DFT results

| Formula | System | Theory | Remark | Result |
|---|---|---|---|---|
| aqueous oxidation of the Si-P bond of Si(OH)3-PH2 (a cluster model of phosphorus-doped silicon) by peracetic acid | 3 extra explicit H2O, [etchant] = 1 M, multistep oxidation pathway | LC-ωPBE-D3(BJ)/SMD//B3LYP-D4 | this method missed its lab check; in ωB97M-V/SMD it lies below a neighboring minimum, so is no barrier from that side | TS3 free energy relative to infinitely separated reactants (Si–P scission with 4 H transfers, T = 25 °C) -310.6 kJ/mol |
| reaction of HF with Ga(OH)$_2$(H$_2$O)–AsH$_2$ (model compound for GaAs) that cleaves the Ga–As linkage in aqueous solution | no additional explicit waters, 1 M etchant, path with the incoming group binding the metal first | ωB97M-V/SMD//B3LYP-D4 | this method missed its lab check; in ωB97M-V/SMD it lies below a neighboring minimum, so is no barrier from that side; the vibrations don't confirm a saddle; includes the metal's uptake of water; the metal may hold too few waters | ΔG‡ for Ga-As bond cleavage via TS3 measured from the separated reactants at 25 °C -16.7 kJ/mol |
| Si-N cleavage reaction in silicon nitride wet etching by aqueous OH⁻ (model cluster Si(OH)$_3$-NHSiH$_3$) | 1 M etchant, 2 more waters treated explicitly, associative channel | ωB97M-V/C-PCM//B3LYP-D4 | this method missed its lab check; in ωB97M-V/SMD it lies below a neighboring minimum, so is no barrier from that side | Gibbs free energy of TS3 (Si-N bond cleavage and H transfer) relative to the separated reactants at 25 °C 21.7 kJ/mol |
| Si-N cleavage at SiF$_2$-NH in the silicon nitride ring model SiF$_2$NH(SiH$_2$NH)$_3$ by HF + H$_3$O⁺ (aq) | associative mechanism, 3 additional explicit waters, preformed etchant complex at 1 mol/L | r2SCAN-D4/SMD//B3LYP-D4 | this method missed its lab check; no saddle was found, so a constrained structure stands in for it | ΔG‡ for Si-N bond cleavage via TS3 measured from the separated reactants at 25 °C 1.0 kJ/mol |
| hydrolytic cleavage of the silicon–germanium bond of the SiGe model compound SiF$_3$-Ge(SiH$_3$)$_3$ by H2O in an aqueous medium | 3 additional explicit water molecules, pure water, associative mechanism | r2SCAN-D4/SMD//B3LYP-D4 | this method missed its lab check; in ωB97M-V/SMD it lies below a neighboring minimum, so is no barrier from that side | Gibbs free energy of TS3 (H transfer) relative to the separated reactants at 25 °C 13.0 kJ/mol |
| combined attack of H$_3$PO$_4$ and H$_3$O⁺ on a SiF$_3$-OSi(OH)$_3$ cluster representing SiO$_2$ with Si–O bond rupture in aqueous medium | associative mechanism, 3 additional explicit waters, preformed etchant complex at 1 mol/L | ωB97M-V/SMD//B3LYP-D4 | this method missed its lab check; in ωB97M-V/SMD it lies below a neighboring minimum, so is no barrier from that side; a structure keeps a stray imaginary mode; the vibrations don't confirm a saddle | Gibbs free energy of TS3 (H transfer) relative to the separated reactants at 25 °C 41.6 kJ/mol |
| Ge–Si scission in SiGe by F⁻(aq) with NH$_4$⁺(aq) (cluster model: GeH$_3$-SiH$_3$) | 3 additional explicit water molecules, 1 M preassociated etchant, direct pathway without adduct formation | LC-ωPBE-D3(BJ)/SMD//B3LYP-D4 | this method missed its lab check; in ωB97M-V/SMD it lies below a neighboring minimum, so is no barrier from that side | Gibbs free energy of TS3 (H transfer) relative to the separated reactants at 25 °C 169.0 kJ/mol |
| aqueous Si–N hydrolysis of the Si(NHSiH$_3$)(NH$_2$)$_2$-NHSiH$_3$ cluster model of SiN_x with water as the attacking species | 3 additional explicit water molecules, pure water, associative mechanism | LC-ωPBE-D3(BJ)/SMD//B3LYP-D4 | this method missed its lab check; in ωB97M-V/SMD it lies below a neighboring minimum, so is no barrier from that side | Gibbs free energy of TS3 (H transfer) relative to the separated reactants at 25 °C 31.3 kJ/mol |
| aqueous cleavage of the Si-O bond of Si-OH at a corner of the cage Si4O6, whose other corners bear H (a cluster model of SiO2) by water (helped by H3PO4) | 1 M etchant, 3 more waters treated explicitly, associative channel | ωB97M-V/C-PCM//B3LYP-D4 | this method missed its lab check; in ωB97M-V/SMD it lies below a neighboring minimum, so is no barrier from that side | free energy at 25 °C of the third activated complex (2 hydrogen transfers) with the separated reactants taken as zero 59.2 kJ/mol |
| splitting of the Hf–N bond of Hf(OH)$_3$-NHHf(OH)$_3$ (a molecular model of the oxidised surface of hafnium nitride) on reaction with H$_3$PO$_4$ in water | with 3 extra explicit water molecules and 1 M etchant, route where the new group first attaches to the metal | r2SCAN-D4/SMD//B3LYP-D4 | this method missed its lab check; no saddle was found, so a constrained structure stands in for it; includes the metal's uptake of water; the metal may hold too few waters; forms with a further bridge, which can be much lower, were left out | ΔG‡ for Hf-N bond cleavage via TS3 measured from the separated reactants at 25 °C -165.5 kJ/mol |
| wet-etch step in which aqueous HF$_2$⁻ breaks the Si-O bond of the SiO$_2$ cluster model SiF$_3$-OSi(OH)$_3$ | 1 M etchant, 2 more waters treated explicitly, associative channel | ωB97M-V/SMD//B3LYP-D4 | this method missed its lab check; in ωB97M-V/SMD it lies below a neighboring minimum, so is no barrier from that side | Gibbs free energy of TS3 (H transfer) relative to the separated reactants at 25 °C -41.4 kJ/mol |
| the aqueous cleavage of the Si-O bond of Si(OH)3-OAs(OH)2 (a cluster model of arsenic-doped oxide) by H2F3⁻ | 3 further explicit waters, etchant at 1 mol/L, associative path | r2SCAN-D4/SMD//B3LYP-D4 | this method missed its lab check; in ωB97M-V/SMD it lies below a neighboring minimum, so is no barrier from that side | Gibbs free energy of TS3 (Si-O bond cleavage and H transfer) relative to the separated reactants at 25 °C 12.7 kJ/mol |
| Si–Si bond oxidation in SiF$_3$-SiH$_3$ (Si cluster model) by aqueous HO$_2$⁻ | 3 extra explicit H2O, [etchant] = 1 M, multistep oxidation pathway | ωB97M-V/SMD//B3LYP-D4 | this method missed its lab check; in ωB97M-V/SMD it lies below a neighboring minimum, so is no barrier from that side | ΔG‡ for Si-O bond cleavage via TS3 measured from the separated reactants at 25 °C -37.9 kJ/mol |
| aq. H$_2$O$_2$ oxidation of Ge(SiH$_3$)(OH)$_2$-SiH$_3$ (Ge-Si bond, SiGe cluster model) | 6 extra explicit H2O, [etchant] = 1 M, multistep oxidation pathway | ωB97M-V/C-PCM//B3LYP-D4 | this method missed its lab check; no saddle was found, so a constrained structure stands in for it | ΔG‡ for Ge-Si bond cleavage via TS3 measured from the separated reactants at 25 °C 45.1 kJ/mol |
| wet-chemical scission of the tin silicate model compound Sn(OH)$_3$–OSi(OH)$_3$ at its Sn–O linkage by HF combined with H$_3$O⁺ in aqueous medium | microsolvated by 3 additional H2O, c(preassociated etchant) = 1 mol/L, entering ligand first adds to the metal center | ωB97M-V/SMD//B3LYP-D4 | this method missed its lab check; includes the metal's uptake of water; the metal may hold too few waters; forms with a further bridge, which can be much lower, were left out | ΔG‡ for Sn-O bond cleavage via TS3 measured from the separated reactants at 25 °C -34.8 kJ/mol |
| aqueous cleavage of the Si-P bond of SiH2(OH)-PH2 (a cluster model of phosphorus-doped silicon) by water (helped by H3PO4) | 1 M etchant, 3 more waters treated explicitly, associative channel | LC-ωPBE-D3(BJ)/SMD//B3LYP-D4 | this method missed its lab check; in ωB97M-V/SMD it lies below a neighboring minimum, so is no barrier from that side | TS3 free energy relative to infinitely separated reactants (Si–P scission with 4 H transfers, T = 25 °C) 30.9 kJ/mol |